Calculated properties

Q: What does HSE06-D3(BJ)//r²SCAN+rVV10 give for the reaction O-Ti(C5Me5)(OMe)2* + H2O → O-Ti(C5Me5)(OH)(OMe)* + MeOH (co-reactant's ligand exchange; following O-H* + Ti(C5Me5)(OMe)3 → O-Ti(C5Me5)(OMe)2* + MeOH; the grafted Ti is bonded to one O of the surface) on (101) surface of α-cristobalite SiO2 with 4.9 Q³ silanols per nm² (slab area 1.63 nm² per cell)?
A: The post-reaction slab LUMO (vs. vacuum, any volatile product removed) is -1.93 eV.

Task: estimate the r2SCAN meta-GGA result for diffusion of the Si self-interstitial along the coincidence interface of tetragonal MoSi2(110) with N-terminated TiN(111) (commensurate 4:9 interface supercell, rotated 0.1°, TiN strained 0.9%/0.6%) (remark: this method missed its lab check; an idealized interface).
Answer: ΔE_seg (reference: same defect in bulk MoSi2, negative = segregation favored) -5.25 eV

Task: estimate the HSE06 hybrid DFT result for a N atom occupying an O lattice site in A-type La2O3 (net spin moment: 1 μB for charge +4, 2 μB for charge +3, metastable defect configuration for charge +4) (remark: may be a broken-symmetry spin state; one charge is never the lowest (negative U); such values missed their lab check).
Answer: energy released on relaxing charge state +4 from the equilibrium geometry of charge state +3 to its own 0.77 eV, Huang–Rhys factor in charge state +4, starting from the geometry of charge state +3 27, effective vibrational energy ħΩ of the charge +4 state along the +4/+3 configuration coordinate 21 meV, energy released on relaxing charge state +3 from the equilibrium geometry of charge state +4 to its own 1.07 eV, Huang–Rhys factor in charge state +3, starting from the geometry of charge state +4 39 and effective vibrational energy ħΩ of the charge +3 state along the +4/+3 configuration coordinate 22 meV

Task: estimate the rev-vdW-DF2 result for WO2Cl2 on CH3-precovered (4.8 nm⁻²) Si-terminated tetragonal WSi2(112) (cell cross-section 1.24 nm^2) (remark: the surface itself rearranges; the layer rearranges into a higher form than its reference, and a lower one may exist).
Answer: minimum W(ads)-W(surf) bond distance 2.52 Å, minimum bond length from adsorbed-species tungsten to surface silicon 2.75 Å, minimum bond length from adsorbed-species oxygen to surface silicon 1.70 Å, maximum W-Cl bond length within the adsorbate 2.35 Å and maximum W-O bond length within the adsorbate 1.95 Å

Task: estimate the PBE0-D3(BJ)//ωB97X-D3(BJ) result for the InF3···(CH3)2NNH2 reactant complex on the gas-phase protonolysis pathway to In(CH3N(CH3)NH)F2 + HF (in the singlet electronic state) (remark: not checked against measurements).
Answer: H − H(separated reactants) at 298 K -153.0 kJ/mol

Task: estimate the r²SCAN+rVV10 result for a P atom occupying a Ga lattice site in GaAlSb2 (gallium aluminum antimonide) (space group #115) (alloy with an ordered atomic arrangement).
Answer: number of singly occupied orbitals in the +2 charge state 0.0, number of singly occupied orbitals in the +1 charge state 1, number of singly occupied orbitals in the 0 charge state 0.0 and m_loc(P), q = +1, PAW-sphere projection 0.08 Bohr magnetons

Q: What does DFT (PBEsol) give for interstitial Cl in zinc-blende GaAs (space group F-43m) (in the lowest form on its migration path) (remark: the same calculation in r2SCAN missed its lab check)?
A: The triply degenerate eigenvalue of the elastic dipole tensor (q = -1, EF = Ev, > 0 for dilatation of the crystal) is 10.8 eV.

Task: estimate the PBEsol on r²SCAN geometries result for a single interstitial Ru atom in a-Sc2O3 (in charge state +2, EF = (E_VBM + E_CBM)/2, averaged over the most favourable site per cell) (remark: not checked against measurements; a learned potential made the glass; the glass settled further in some cells).
Answer: solution energy with respect to elemental bulk Ru 2.73 eV and solution energy relative to an isolated Ru atom -5.04 eV

Q: What does LAK on r²SCAN geometries give for an O atom (neighbours Zn at 1.91 Å (which has 4 O), In at 2.09 Å (5 O), In at 2.11 Å (5 O); 2.46 Å from the defect) at an O vacancy (charge 0; the missing O was bonded to 2 In and 1 Ga; nearest metals Ga at 1.5 Å, In at 1.7 Å, In at 2.5 Å, Ga at 2.8 Å and Zn at 3.1 Å) in amorphous In-Ga-Zn oxide (In:Ga:Zn = 2:3:1) (remark: such values missed their lab check; a learned potential made the glass)?
A: The ¹⁷O QCC (C_Q) is 4.59 MHz and the quadrupolar asymmetry parameter ηQ is 0.45.

Q: What does G0W0@ωB97X-D3(BJ)//ωB97X-D3(BJ) give for gaseous Te(NMe2)2 (name: bis(dimethylamido)tellurium) (remark: not checked against measurements)?
A: The binding energy of occupied level 8, counted from the highest, with levels of like energy grouped is 14.1 eV, the binding energy of occupied level 9, counted from the highest, with levels of like energy grouped is 14.9 eV, the binding energy of occupied level 10, counted from the highest, with levels of like energy grouped is 15.2 eV, the binding energy of occupied level 11, counted from the highest, with levels of like energy grouped is 15.2 eV, the binding energy of occupied level 12, counted from the highest, with levels of like energy grouped is 15.7 eV and the binding energy of occupied level 13, counted from the highest, with levels of like energy grouped is 16.0 eV.

Task: estimate the HSE06 on r²SCAN geometries result for a Ga atom (with a share of the trapped electrons; neighbours O at 1.87, 1.90 and 1.94 Å; nearest metal Ga at 2.66 Å; 1.6 Å from the defect) at an O vacancy (charge 0; the missing O was bonded to 2 Ga and 1 Zn; nearest metals Ga at 1.5 Å, Ga at 1.6 Å, Zn at 1.9 Å, Ga at 3.5 Å and Zn at 3.5 Å) in amorphous In-Ga-Zn oxide (In:Ga:Zn = 1:3:2) (remark: such values missed their lab check; a learned potential made the glass; the sign means little, as η is near 1).
Answer: ⁷¹Ga C_Q 14.0 MHz and quadrupolar asymmetry parameter ηQ 0.90

Task: estimate the r²SCAN on HSE06 geometries result for W on Ga's site in InGaZnO4 (space group P2/m) (Ga and Zn ordered in rows, charge +1, spin 1, about Cs symmetry, nucleus: Zn with 4 O at 1.95 to 2.03 Å, 3.24 Å from the atom with the most spin, mean of 2 alike).
Answer: ∫(ρ↑ − ρ↓) dV over the atom's Voronoi cell 0.006 electrons